r2SCAN-D4//ωB97X-D3(BJ) predicts that the gas-phase dissociative ionization e⁻ + Ir(C5Me5)(C2H4)2 → Ir(C2H4)2⁺ + C5Me5 + 2 e⁻ (remark: not checked against measurements; a ground state's spin is unsure) has a reaction threshold energy from thermochemistry at 0 K of 11.08 eV.

B2GP-PLYP-D3(BJ)//ωB97X-D3(BJ) predicts that gas-phase formation of the bare Ga⁺ ion via e⁻ + Ga(OSiH$_{3}$) → Ga⁺ + SiH$_{3}$O + 2e⁻ (remark: not checked against measurements) has a reaction threshold energy from thermochemistry at 0 K of 11.10 eV.

B2GP-PLYP-D3(BJ)//ωB97X-D3(BJ) gives the gas-phase dissociative electron attachment e⁻ + Se(NEtMe)(OH) → Se(NEtMe) + OH⁻ (remark: not checked against measurements) a reaction threshold energy from thermochemistry at 0 K of 0.77 eV.

r2SCAN-D4//ωB97X-D3(BJ) predicts that the electron-induced cleavage of a free P(OH)$_{3}$ molecule into neutral P(OH)$_{2}$, the OH⁺ fragment ion and 2 outgoing electrons (remark: not checked against measurements) has a reaction threshold energy from thermochemistry at 0 K of 17.31 eV.

CCSD(T)//ωB97X-D3(BJ) predicts that the gas-phase dissociative ionization e⁻ + dmae → (CH3)2NCH2CH2 + O⁺ + 2 e⁻ (parent molecule: 2-dimethylaminoethoxyl radical) (remark: not checked against measurements) has a reaction threshold energy from thermochemistry at 0 K of 17.41 eV.

r2SCAN-D4//ωB97X-D3(BJ) gives the gas-phase EI fragmentation MoO$_{2}$HCl + e⁻ → [MoO$_{2}$Cl]⁺ + H + 2e⁻ (remark: not checked against measurements) a reaction threshold energy from thermochemistry at 0 K of 12.19 eV.

r2SCAN-D4//ωB97X-D3(BJ) predicts that the gas-phase electron-impact dissociative ionization TiCl$_{3}$(OCH$_{2}$CF$_{3}$) + e⁻ → OCH$_{2}$CF$_{3}$⁺ (rearranged) + TiCl$_{3}$ + 2e⁻ (remark: not checked against measurements) has a reaction threshold energy from thermochemistry at 0 K of 12.07 eV.

B2GP-PLYP-D3(BJ)//ωB97X-D3(BJ) gives the formation of the PH$_{3}$⁺/NiCl$_{2}$⁻ ion pair in electron collisions with free NiCl$_{2}$(PH$_{3}$) molecules (remark: not checked against measurements) a reaction threshold energy from thermochemistry at 0 K of 7.10 eV.

ωB97M-V//ωB97X-D3(BJ) predicts that the gas-phase dissociative ionization e⁻ + SiMeBr → SiMe + Br⁺ + 2 e⁻ (remark: not checked against measurements) has a reaction threshold energy from thermochemistry at 0 K of 15.57 eV.

B2GP-PLYP-D3(BJ)//ωB97X-D3(BJ) gives the gas-phase dissociative electron attachment e⁻ + Al(acac) → Al⁻ + acac (acac: acetylacetonato) (remark: not checked against measurements) a reaction threshold energy from thermochemistry at 0 K of 4.94 eV.

ωB97M-V//ωB97X-D3(BJ) gives the electron-induced cleavage of a free C$_{2}$F$_{5}$CN molecule into neutral CF$_{2}$CN, the CF$_{3}$⁺ fragment ion and 2 outgoing electrons (parent molecule: pentafluoropropionitrile) a reaction threshold energy from thermochemistry at 0 K of 12.65 eV.

B2GP-PLYP-D3(BJ)//ωB97X-D3(BJ) gives the gas-phase dissociative electron attachment e⁻ + ZrCl3(NHtBu) → ZrCl3 + NHtBu⁻ (remark: not checked against measurements) a reaction threshold energy from thermochemistry at 0 K of 3.58 eV.

PBE0-D3(BJ)//ωB97X-D3(BJ) predicts that the gas-phase dissociative ionization e⁻ + CF2=CH → CF2⁺ + CH + 2 e⁻ (parent molecule: 2,2-difluorovinyl radical) (remark: not checked against measurements) has a reaction threshold energy from thermochemistry at 0 K of 16.42 eV.

ωB97M-V//ωB97X-D3(BJ) predicts that the gas-phase EI fragmentation FeCl(CO)$_{3}$ + e⁻ → [Fe(CO)$_{3}$]⁺ + Cl + 2e⁻ (remark: not checked against measurements; a ground state's spin is unsure) has a reaction threshold energy from thermochemistry at 0 K of 10.28 eV.

B2GP-PLYP-D3(BJ)//ωB97X-D3(BJ) gives the gas-phase DI process e⁻ + SiF(OSiH$_{3}$) → 2e⁻ + SiF⁺ + SiH$_{3}$O (remark: not checked against measurements) a reaction threshold energy from thermochemistry at 0 K of 13.05 eV.

ωB97M-V//ωB97X-D3(BJ) predicts that dissociative electron attachment to gas-phase SiCl(OH) forming OH⁻ and SiCl (remark: not checked against measurements) has a reaction threshold energy from thermochemistry at 0 K of 3.67 eV.